Calculated properties

tetragonal STO (I4/mcm), Ag(Ti), charge -2, spin 1/2, about Ci symmetry, nucleus: Sr with 12 O at 2.54 to 3.13 Å, 3.41 Å from the atom with the most spin, mean of 4 alike by hybrid DFT (HSE06) (remark: some of the distortion may be the host's own; the isotropic part lacks core polarization) -> ⁸⁷Sr hyperfine principal value A1 (ordered by increasing magnitude) 0.47 MHz, strontium-87 hyperfine tensor eigenvalue with the middle absolute value 0.54 MHz, principal HFCC A(⁸⁷Sr), greatest in magnitude 0.55 MHz